Calculated properties

According to optB88-vdW//rev-vdW-DF2, cyclo[CCCHCHCHCH] adsorbed on Si/Ti-terminated Ti5Si3(0001) (remark: the same calculation in rev-vdW-DF2 missed its lab check; the program warned about an electronic state) has a formation energy (against CH4(g) and H2(g)) of 4.82 eV.
According to r2SCAN+rVV10, t-phase HfO2 (P42/nmc) with 6.25% La (cation-site basis) and 1.56% compensating O vacancies (O-site basis) (coherent with the (111) plane of the polar phase at +3% biaxial strain, in its own most stable orientation, one SQS supercell (Hf30La2O63)) (remark: the tetragonal cell is distorted, and is tetragonal only on average) has a volume per cation site of 34.59 Å³ and a mean in-plane stress (positive if tensile) of 2.5 GPa.